{"formula": "MgO", "case": "Ti_Mg-N_O complex, q = +2, S = 1/2, approximately C_2v symmetry", "xc": "PBEsol on HSE06 geometries", "total spin population on the Mg atoms [electrons]": 0.04, "total spin population on the N atoms [electrons]": 0.59, "total spin population on the O atoms [electrons]": 0.39, "total spin population on the Ti atoms [electrons]": -0.02}